{"compound": "SnInO₂", "space_group": "I4/mmm", "method": "r2SCAN with the gap of HSE06, with independent particles", "film extinction coefficient at 248 nm": 1.44, "film n at 248 nm": 2.36}